Benchmark for D022 HfAl3

Lattice constant c
- calculated, r2SCAN meta-GGA: 8.847 Å
- calculated, DFT (PBEsol): 8.834 Å
- calculated, DFT (PBE): 8.907 Å
- expt.: 8.925 Å (D022)

Lattice constant a
- calculated, DFT (PBE): 3.948 Å
- calculated, DFT (PBEsol): 3.913 Å
- calculated, r2SCAN meta-GGA: 3.923 Å
- expt.: 3.893 Å (D022)